Q: What does r²SCAN give for Ga on Al's site at the perfect basal screw dislocation in AlN in P63mc (Burgers vector 1/3⟨11-20⟩, line along ⟨11-20⟩, core structure: shuffle set, in the middle of a six-membered ring, one defect per 12.4 Å of line)?
A: The distance from Ga to its nearest atom (in the bulk, charge 0) is 1.94 Å, the Löwdin charge of Ga (in the bulk, charge 0) is 0.85 e and the relaxation volume (in the bulk, charge 0) is 1.9 Å³.

Task: estimate the ωB97X-D3(BJ) result for the gas-phase proton-transfer reaction SiHI2OCH3 + CH3OH → SiI2(OCH3)2 + H2.
Answer: Si-O distance (new bond in the first product) 1.61 Å, Si-O Mayer bond order (new bond in the first product) 1.31, Hirshfeld charge on the Si in the first product 0.38 e, H-H distance (new bond in the second product) 0.76 Å and H-H Mayer bond order (new bond in the second product) 1.00